HSE06 predicts that Al4Cu3PS6 in R3 has a theoretical least direct gap of 3.21 eV.

HSE06 predicts that Cu2Ge2Se3 in I213 has a theoretical least direct gap of 1.25 eV.